Relaxed structures from a DFT study of Fe on Zn's site at the Se core of the 30° Shockley partial in ZnSe (F-43m)

They can include metastable forms and reference structures, such as a clean host or a free molecule. Learned potentials proposed many of the starting structures, and made any amorphous part.

The defect in the dipole's cell (FeSe288Zn287, charge +2, net moment 4 μB), relaxed in r2SCAN:
576
Lattice="21.4935 -19.6491 0.9503 20.2659 19.6491 -1.1305 0 0 16.0278" pbc="T T T"
Se 11.01 9.38 -0.54
Zn 27.237 10.247 -0.521
Se 27.235 12.683 -0.483
Se 15.693 6.12 -0.38
Zn 24.956 6.97 -0.411
Se 17.99 9.389 -0.377
Se 24.936 9.411 -0.429
Zn 13.335 10.187 -0.438
Zn 20.305 10.211 -0.375
Se 13.359 12.659 -0.435
Se 20.317 12.665 -0.351
Zn 15.689 13.463 -0.361
Zn 22.631 13.495 -0.383
Zn 22.724 3.685 -0.269
Se 22.662 6.131 -0.349
Zn 18.01 6.934 -0.346
Se 22.677 15.949 -0.309
Zn 18.078 16.759 -0.264
Se 25.242 -0.425 -0.073
Zn 20.607 0.408 -0.089
Zn 27.488 0.462 -0.097
Se 16.161 -3.692 0.141
Zn 18.456 -2.868 0.077
Zn 25.426 -2.883 0.118
Se 30.205 -3.628 0.229
Se 13.918 -6.967 0.338
Zn 30.187 -6.13 0.322
Zn 11.546 -2.913 0.268
Zn 9.29 -6.186 0.528
Se 9.277 -3.749 0.588
Zn 32.557 -2.915 0.574
Se 37.237 -3.721 0.664
Zn 4.726 -2.862 0.76
Se 39.702 -0.428 0.815
Se 4.879 -0.406 0.915
Se 32.772 -0.42 0.858
Zn 37.42 0.415 0.861
Zn 2.576 0.428 0.979
Zn 9.434 0.375 0.953
Se 37.588 2.863 1.061
Zn 5.122 3.684 1.202
Zn 33.083 3.792 1.204
Se 33.066 6.208 1.272
Zn 30.743 0.667 1.404
Se 9.824 2.793 1.363
Zn 7.518 6.904 1.399
Se 30.754 3.032 1.453
Se 12.169 6.063 1.532
Zn 28.41 7.024 1.459
Se 28.406 9.45 1.47
Zn 26.082 13.49 1.538
Zn 12.192 3.58 1.58
Se 26.129 6.156 1.588
Zn 14.491 6.899 1.612
Se 14.496 9.367 1.573
Se 21.465 9.394 1.627
Zn 16.818 10.187 1.624
Zn 23.771 10.222 1.582
Se 16.842 12.65 1.642
Se 23.773 12.669 1.611
Se 16.948 2.85 1.723
Se 23.895 2.855 1.744
Zn 19.254 3.67 1.745
Zn 26.159 3.721 1.662
Se 19.183 6.121 1.664
Zn 21.489 6.944 1.653
Zn 19.164 13.475 1.658
Se 19.218 15.934 1.73
Zn 21.539 16.774 1.708
Se 14.833 -0.427 1.933
Se 21.776 -0.421 1.93
Se 28.706 -0.41 1.932
Zn 17.129 0.405 1.903
Zn 24.06 0.412 1.914
Se 24.269 -16.77 2.11
Zn 19.644 -15.945 2.137
Se 19.626 -3.684 2.09
Se 26.638 -3.677 2.143
Zn 14.976 -2.879 2.13
Zn 21.929 -2.873 2.079
Se 19.703 -13.494 2.21
Se 26.667 -13.507 2.227
Zn 22.024 -12.671 2.192
Se 22.042 -10.215 2.21
Zn 17.415 -9.393 2.249
Zn 24.362 -9.407 2.226
Se 17.383 -6.948 2.227
Se 24.355 -6.945 2.188
Zn 26.675 -6.15 2.234
Zn 19.692 -6.135 2.176
Zn 28.961 -2.897 2.189
Zn 15.123 -12.645 2.295
Se 29.022 -10.264 2.313
Se 15.103 -10.21 2.331
Se 31.355 -6.954 2.346
Zn 12.743 -6.142 2.336
Se 12.689 -3.702 2.286
Zn 31.339 -9.439 2.399
Zn 10.457 -9.4 2.48
Se 10.441 -6.968 2.525
Zn 33.691 -6.18 2.514
Se 33.738 -3.7 2.58
Zn 8.145 -2.914 2.615
Se 5.834 -3.715 2.746
Zn 36.091 -2.903 2.67
Se 8.299 -0.517 2.835
Se 36.242 -0.436 2.85
Zn 40.869 0.42 2.825
Zn 33.996 0.461 2.884
Se 1.402 -0.415 2.958
Zn 6.046 0.412 2.957
Zn 36.479 3.716 3.077
Se 6.288 2.851 3.209
Se 34.154 2.887 3.186
Zn 31.909 7.02 3.292
Zn 8.675 3.538 3.4
Se 8.68 6.042 3.408
Se 29.589 6.232 3.449
Zn 29.554 3.823 3.472
Zn 10.995 6.896 3.518
Se 11.007 9.375 3.466
Zn 27.233 10.241 3.487
Se 27.226 12.674 3.528
Se 13.415 2.821 3.626
Se 15.685 6.106 3.625
Zn 24.953 6.967 3.596
Se 17.987 9.382 3.63
Se 24.933 9.407 3.579
Zn 13.332 10.185 3.567
Zn 20.302 10.206 3.633
Se 13.357 12.658 3.571
Zn 15.688 13.464 3.645
Zn 22.628 13.491 3.626
Se 27.332 2.887 3.67
Zn 15.734 3.649 3.7
Zn 22.722 3.682 3.739
Se 22.66 6.127 3.658
Zn 18.002 6.925 3.66
Se 20.315 12.661 3.656
Se 22.671 15.944 3.699
Zn 18.078 16.761 3.741
Se 20.431 2.851 3.761
Se 18.298 -0.419 3.92
Se 25.242 -0.427 3.934
Zn 13.608 0.376 3.898
Zn 20.593 0.405 3.913
Zn 27.488 0.462 3.91
Se 11.35 -0.524 3.953
Se 20.781 -16.777 4.13
Zn 23.11 -15.946 4.116
Se 16.145 -3.685 4.14
Se 23.117 -3.685 4.096
Zn 18.444 -2.868 4.08
Zn 25.428 -2.885 4.125
Se 23.176 -13.491 4.19
Zn 18.565 -12.666 4.222
Zn 25.503 -12.679 4.223
Se 18.567 -10.217 4.247
Se 25.531 -10.217 4.234
Zn 20.883 -9.402 4.214
Se 20.861 -6.948 4.183
Zn 16.212 -6.132 4.228
Zn 23.175 -6.143 4.184
Se 30.206 -3.627 4.237
Se 16.247 -13.491 4.286
Zn 13.939 -9.394 4.34
Zn 27.859 -9.42 4.299
Se 13.908 -6.955 4.332
Se 27.866 -6.943 4.251
Zn 30.188 -6.128 4.33
Zn 11.526 -2.898 4.328
Se 11.625 -10.202 4.467
Zn 9.271 -6.173 4.55
Se 9.247 -3.748 4.622
Zn 32.558 -2.915 4.581
Se 37.236 -3.72 4.669
Zn 4.719 -2.869 4.775
Se 39.704 -0.427 4.817
Se 4.836 -0.412 4.91
Se 32.772 -0.419 4.865
Zn 37.421 0.415 4.866
Zn 2.552 0.433 4.972
Se 37.589 2.863 5.067
Zn 5.107 3.693 5.201
Zn 33.083 3.793 5.21
Se 33.066 6.209 5.277
Zn 30.743 0.667 5.41
Zn 7.509 6.925 5.376
Se 9.903 2.784 5.458
Se 30.754 3.032 5.459
Se 12.187 6.104 5.541
Zn 28.409 7.021 5.467
Se 28.404 9.447 5.478
Zn 26.082 13.498 5.547
Zn 12.209 3.64 5.597
Se 26.128 6.154 5.595
Zn 14.509 6.917 5.617
Se 14.502 9.381 5.579
Se 21.464 9.393 5.634
Zn 16.823 10.194 5.63
Zn 23.77 10.223 5.59
Se 16.843 12.655 5.648
Se 23.773 12.67 5.62
Se 16.938 2.85 5.724
Se 23.894 2.853 5.75
Zn 19.246 3.668 5.749
Zn 26.158 3.719 5.669
Se 19.18 6.119 5.671
Zn 21.487 6.943 5.66
Zn 19.164 13.478 5.664
Se 19.215 15.936 5.736
Zn 21.535 16.778 5.715
Se 14.813 -0.424 5.928
Se 21.77 -0.422 5.93
Se 28.707 -0.41 5.939
Zn 10.283 0.342 5.898
Zn 17.112 0.403 5.898
Zn 24.055 0.41 5.917
Se 24.257 -16.767 6.116
Zn 19.646 -15.945 6.142
Se 19.62 -3.683 6.092
Zn 14.973 -2.868 6.138
Zn 21.925 -2.873 6.083
Se 19.705 -13.495 6.216
Se 26.661 -13.498 6.226
Zn 22.027 -12.672 6.198
Se 22.044 -10.217 6.217
Zn 24.365 -9.409 6.234
Se 17.38 -6.946 6.228
Se 24.356 -6.947 6.196
Zn 26.677 -6.153 6.243
Zn 19.689 -6.134 6.181
Se 26.639 -3.679 6.151
Zn 28.962 -2.897 6.197
Zn 15.121 -12.641 6.299
Se 15.1 -10.206 6.333
Se 29.02 -10.249 6.312
Zn 17.413 -9.392 6.253
Zn 12.744 -6.163 6.349
Se 12.699 -3.728 6.302
Zn 31.342 -9.438 6.405
Se 31.356 -6.952 6.353
Zn 10.455 -9.406 6.487
Se 10.44 -6.976 6.531
Zn 33.692 -6.179 6.521
Se 33.738 -3.699 6.587
Zn 8.14 -2.873 6.664
Zn 36.092 -2.903 6.677
Se 5.836 -3.709 6.758
Zn 40.866 0.42 6.831
Se 8.198 -0.445 6.906
Se 36.242 -0.435 6.855
Zn 5.966 0.463 6.925
Zn 33.996 0.46 6.89
Se 1.395 -0.412 6.964
Zn 36.479 3.716 7.082
Se 6.276 2.893 7.207
Se 34.154 2.887 7.192
Zn 31.91 7.018 7.299
Zn 8.659 3.656 7.375
Se 8.667 6.119 7.402
Zn 29.554 3.821 7.479
Se 29.589 6.23 7.457
Zn 11.001 6.907 7.529
Se 11.01 9.385 7.476
Zn 27.235 10.247 7.494
Se 27.232 12.681 7.535
Se 13.445 2.844 7.633
Se 15.692 6.119 7.635
Zn 24.954 6.968 7.603
Se 17.988 9.387 7.637
Se 24.935 9.409 7.586
Zn 13.334 10.189 7.576
Zn 20.303 10.209 7.64
Se 13.359 12.661 7.58
Zn 22.626 13.494 7.632
Se 27.333 2.886 7.677
Zn 15.757 3.667 7.713
Zn 22.721 3.682 7.744
Se 22.66 6.128 7.664
Zn 18.008 6.932 7.669
Se 20.313 12.662 7.663
Zn 15.689 13.464 7.652
Se 22.665 15.946 7.705
Zn 18.076 16.761 7.748
Se 20.43 2.851 7.764
Se 18.295 -0.418 7.917
Se 25.241 -0.427 7.938
Zn 13.702 0.416 7.949
Zn 20.591 0.405 7.914
Zn 27.487 0.461 7.916
Se 11.453 -0.452 8.012
Se 20.777 -16.777 8.138
Zn 23.106 -15.944 8.126
Se 16.146 -3.686 8.143
Se 23.115 -3.684 8.1
Zn 18.444 -2.866 8.085
Zn 25.426 -2.884 8.13
Se 23.177 -13.489 8.198
Zn 18.565 -12.666 8.226
Zn 25.508 -12.682 8.232
Se 25.532 -10.219 8.243
Zn 20.882 -9.401 8.219
Se 20.86 -6.947 8.187
Zn 16.213 -6.133 8.233
Zn 23.174 -6.142 8.189
Se 30.206 -3.628 8.244
Se 16.246 -13.49 8.29
Se 18.567 -10.217 8.251
Zn 13.941 -9.399 8.349
Zn 27.862 -9.43 8.311
Se 13.912 -6.962 8.344
Se 27.867 -6.949 8.261
Zn 30.188 -6.129 8.337
Zn 11.529 -2.873 8.297
Se 11.625 -10.204 8.474
Zn 9.281 -6.167 8.553
Se 9.267 -3.739 8.63
Zn 32.558 -2.915 8.589
Se 37.235 -3.72 8.677
Zn 4.712 -2.858 8.776
Se 39.701 -0.427 8.825
Se 4.82 -0.406 8.911
Se 32.774 -0.419 8.873
Zn 37.419 0.415 8.873
Zn 2.545 0.432 8.984
Zn 9.361 0.312 9.063
Se 37.586 2.864 9.074
Zn 5.106 3.69 9.212
Zn 33.084 3.791 9.217
Se 33.067 6.207 9.284
Zn 30.743 0.666 9.418
Se 9.813 2.771 9.378
Zn 7.511 6.911 9.411
Se 30.755 3.031 9.466
Se 12.167 6.054 9.546
Zn 28.41 7.023 9.473
Se 28.406 9.449 9.484
Zn 26.079 13.5 9.55
Zn 12.172 3.565 9.587
Se 26.129 6.156 9.602
Zn 14.486 6.896 9.624
Se 14.494 9.365 9.586
Se 21.465 9.394 9.641
Zn 16.816 10.186 9.637
Zn 23.771 10.223 9.596
Se 23.772 12.669 9.625
Se 16.953 2.851 9.733
Zn 26.159 3.72 9.675
Se 19.185 6.122 9.678
Zn 21.49 6.945 9.667
Se 16.839 12.649 9.656
Zn 19.16 13.475 9.671
Se 19.211 15.933 9.744
Zn 21.532 16.775 9.721
Se 23.894 2.854 9.756
Zn 19.256 3.672 9.758
Se 21.773 -0.421 9.932
Se 28.706 -0.41 9.945
Zn 17.149 0.406 9.918
Zn 24.057 0.411 9.922
Se 14.865 -0.427 9.958
Se 24.253 -16.766 10.125
Zn 19.642 -15.944 10.149
Se 19.622 -3.682 10.095
Zn 14.981 -2.875 10.146
Zn 21.926 -2.872 10.089
Se 19.703 -13.494 10.222
Se 26.66 -13.5 10.243
Zn 22.024 -12.67 10.203
Se 22.042 -10.215 10.223
Zn 24.363 -9.406 10.239
Se 17.382 -6.947 10.233
Se 24.354 -6.944 10.201
Zn 19.69 -6.134 10.186
Zn 26.675 -6.15 10.247
Se 26.638 -3.676 10.156
Zn 28.961 -2.897 10.203
Zn 15.123 -12.645 10.307
Se 29.02 -10.259 10.332
Se 15.103 -10.21 10.34
Zn 17.416 -9.393 10.259
Se 12.698 -3.711 10.296
Zn 31.339 -9.438 10.415
Se 31.355 -6.953 10.362
Zn 12.745 -6.149 10.352
Zn 10.458 -9.404 10.492
Se 10.444 -6.974 10.536
Zn 33.692 -6.179 10.528
Se 33.738 -3.699 10.595
Zn 8.123 -2.837 10.636
Zn 36.092 -2.902 10.685
Se 5.829 -3.711 10.758
Zn 40.86 0.42 10.841
Se 36.245 -0.435 10.865
Zn 6.027 0.376 10.919
Zn 33.998 0.46 10.899
Se 8.254 -0.469 11.011
Se 1.386 -0.414 10.975
Zn 36.48 3.716 11.091
Se 6.256 2.842 11.218
Se 34.155 2.887 11.2
Zn 31.91 7.016 11.305
Zn 8.624 3.543 11.352
Se 8.674 6.038 11.424
Zn 29.554 3.822 11.485
Se 29.589 6.231 11.463
Zn 10.992 6.888 11.525
Se 11.005 9.368 11.481
Zn 27.235 10.245 11.5
Se 27.231 12.679 11.538
Se 13.433 2.813 11.633
Se 15.687 6.108 11.638
Zn 24.956 6.97 11.61
Se 17.987 9.383 11.643
Se 24.935 9.41 11.592
Zn 13.33 10.182 11.58
Zn 20.301 10.207 11.646
Se 13.356 12.655 11.586
Zn 22.626 13.492 11.637
Se 27.332 2.887 11.683
Zn 15.746 3.653 11.711
Se 22.663 6.13 11.672
Zn 18.004 6.928 11.673
Se 20.313 12.661 11.669
Zn 15.687 13.462 11.659
Se 22.664 15.944 11.712
Se 20.438 2.853 11.773
Zn 22.726 3.685 11.752
Zn 18.077 16.76 11.757
Se 18.323 -0.418 11.933
Se 25.24 -0.426 11.945
Zn 20.611 0.407 11.925
Zn 27.486 0.462 11.923
Se 11.473 -0.531 12.014
Zn 13.709 0.378 11.964
Se 20.772 -16.776 12.145
Zn 23.1 -15.942 12.129
Se 16.157 -3.691 12.15
Se 23.114 -3.683 12.107
Zn 18.453 -2.867 12.093
Zn 25.426 -2.884 12.138
Se 23.171 -13.488 12.205
Zn 18.566 -12.666 12.235
Zn 25.498 -12.675 12.236
Se 25.528 -10.213 12.249
Zn 20.883 -9.401 12.227
Se 20.86 -6.947 12.194
Zn 16.218 -6.138 12.24
Zn 23.174 -6.142 12.197
Se 16.247 -13.491 12.299
Se 18.567 -10.217 12.259
Zn 27.856 -9.417 12.314
Se 13.915 -6.963 12.345
Se 27.864 -6.94 12.266
Zn 30.187 -6.127 12.344
Se 30.205 -3.626 12.251
Zn 11.557 -2.935 12.341
Zn 13.942 -9.4 12.353
Se 11.627 -10.206 12.479
Zn 9.28 -6.175 12.557
Se 9.266 -3.75 12.611
Zn 32.558 -2.914 12.596
Se 37.236 -3.721 12.685
Zn 4.71 -2.865 12.776
Se 39.706 -0.427 12.84
Se 4.812 -0.409 12.918
Se 32.773 -0.419 12.88
Zn 37.423 0.415 12.884
Zn 2.536 0.433 12.988
Se 37.588 2.863 13.083
Zn 5.095 3.697 13.2
Zn 33.083 3.792 13.225
Se 33.066 6.208 13.292
Zn 30.742 0.666 13.425
Zn 7.5 6.925 13.386
Se 9.907 2.747 13.45
Se 30.754 3.032 13.473
Zn 28.411 7.021 13.48
Se 28.406 9.448 13.491
Zn 12.25 3.622 13.607
Se 12.181 6.084 13.553
Se 26.13 6.156 13.609
Zn 14.506 6.909 13.629
Se 14.499 9.374 13.593
Se 21.467 9.397 13.647
Zn 16.821 10.191 13.643
Zn 23.773 10.226 13.603
Se 23.776 12.673 13.631
Zn 26.085 13.496 13.555
Se 16.953 2.854 13.737
Zn 26.16 3.72 13.683
Se 19.185 6.125 13.684
Zn 21.491 6.947 13.673
Se 16.842 12.653 13.662
Zn 19.164 13.477 13.678
Zn 21.538 16.777 13.729
Fe 10.229 0.322 13.803
Se 23.896 2.855 13.765
Zn 19.257 3.675 13.762
Se 19.217 15.936 13.752
Se 21.777 -0.42 13.948
Zn 17.174 0.411 13.927
Zn 24.061 0.412 13.933
Se 14.898 -0.436 13.963
Se 28.705 -0.41 13.952
Se 24.248 -16.766 14.131
Se 19.624 -3.682 14.107
Zn 21.929 -2.871 14.098
Zn 19.644 -15.945 14.159
Se 19.703 -13.494 14.232
Se 26.654 -13.497 14.242
Zn 22.025 -12.671 14.214
Se 22.042 -10.215 14.232
Zn 24.363 -9.407 14.249
Se 17.382 -6.948 14.243
Se 24.354 -6.945 14.21
Zn 19.691 -6.134 14.195
Se 26.637 -3.677 14.164
Zn 15.007 -2.882 14.157
Zn 28.96 -2.896 14.21
Zn 15.122 -12.643 14.314
Se 29.018 -10.251 14.327
Se 15.101 -10.208 14.349
Zn 17.415 -9.394 14.268
Zn 26.675 -6.151 14.258
Se 12.731 -3.744 14.317
Zn 31.34 -9.44 14.418
Se 31.356 -6.955 14.367
Zn 12.758 -6.181 14.366
Zn 10.459 -9.412 14.498
Se 10.449 -6.982 14.537
Zn 33.691 -6.18 14.535
Se 33.738 -3.7 14.602
Zn 8.15 -2.926 14.637
Zn 36.091 -2.904 14.692
Se 5.836 -3.705 14.761
Se 8.201 -0.456 14.861
Se 36.242 -0.436 14.872
Zn 40.872 0.419 14.855
Zn 5.934 0.473 14.909
Zn 33.996 0.461 14.905
Se 1.406 -0.413 14.994
Zn 36.479 3.716 15.098
Se 6.281 2.887 15.208
Se 34.154 2.887 15.207
Zn 31.91 7.018 15.314
Zn 8.656 3.652 15.393
Se 8.67 6.108 15.406
Zn 29.554 3.822 15.493
Se 29.59 6.231 15.471
Zn 11.006 6.903 15.541
Se 13.457 2.844 15.651
Se 27.333 2.887 15.691
Zn 15.774 3.669 15.725
Se 20.434 2.853 15.78
Se 11.459 -0.459 15.88
Zn 13.736 0.421 15.926
Se 18.317 -0.418 15.952
Zn 23.107 -15.945 16.142
Se 23.116 -3.683 16.116
Se 20.779 -16.777 16.155
Se 23.176 -13.49 16.215
Zn 18.564 -12.665 16.242
Zn 25.505 -12.683 16.249
Zn 20.882 -9.401 16.235
Se 20.86 -6.947 16.203
Zn 23.173 -6.141 16.204
Se 16.246 -13.49 16.306
Se 18.566 -10.216 16.267
Se 25.531 -10.22 16.258
Zn 27.861 -9.43 16.326
Se 27.866 -6.95 16.274
Zn 16.22 -6.139 16.251
Zn 13.943 -9.404 16.366
Se 11.626 -10.204 16.49
